| Formula | Case | Functional | Remark | Initial-state zinc 1s core-electron binding energy minus its mean value in the film without defects [eV] | Initial-state chemical shift of the Zn 1s XPS binding energy from the same atom's defect-free value [eV] |
|---|---|---|---|---|---|
| InGaZnO4 in a low-density amorphous state at 5.53 g/cm³ | Zn atom (bonded to 4 O; 3.34 Å from the defect) at an O vacancy holding one H (charge -1; as H on metal; the missing O was bonded to 3 In and 1 Ga; nearest metals Ga at 2.0 Å, In at 2.2 Å, In at 2.3 Å, In at 2.7 Å and In at 3.0 Å) | r2SCAN | not checked against measurements; a learned potential made the glass; metals trap two of the electrons, and in HSE06 such forms are almost never as stable as charge +1; without the cell's charged background, about 0.2 eV higher per unit of positive charge; with the core hole its sign may differ | -0.10 | -0.02 |